Calculated properties

A Cl atom (bonded to Mo) of intact adsorbed MoCl5 on OH-terminated α-cristobalite SiO2(101) bearing 4.9 single Si–OH groups per square nanometer (coverage 0.61 per nm²) was studied in r²SCAN ΔSCF on r²SCAN+rVV10 geometries (remark: not checked against measurements), where its core-level Cl 2p3/2 binding-energy shift (relative to Cl bonded to H in gaseous HCl) equals -2.18 eV, its initial-state part of the Cl 2p3/2 shift (relative to Cl bonded to H in gaseous HCl) equals 0.77 eV and its final-state (screening) part of the Cl 2p3/2 shift (relative to Cl bonded to H in gaseous HCl) equals -2.95 eV.
Within r²SCAN ΔSCF on r²SCAN+rVV10 geometries, a Cl atom (in Cl4Ta; bonded to Ta, and to Hf of the surface; Cl-Ta 2.49 Å, Cl-surface Hf 2.59 Å) of the adsorbed product of the step O-H* + TaCl5 → O-TaCl4* + HCl on surface-hydroxylated m-HfO2(-111) (2.3 OH_t and 2.3 OH_br per nm²) (coverage 0.76 per nm²) (remark: not checked against measurements; the product may have lower forms) is found to have a core-level Cl 2p3/2 binding-energy shift (relative to Cl bonded to Ta in gaseous TaCl5, a mean over 5 such atoms) of -1.86 eV, an initial-state part of the Cl 2p3/2 shift (relative to Cl bonded to Ta in gaseous TaCl5, a mean over 5 such atoms) of -0.84 eV and a final-state (screening) part of the Cl 2p3/2 shift (relative to Cl bonded to Ta in gaseous TaCl5, a mean over 5 such atoms) of -1.02 eV.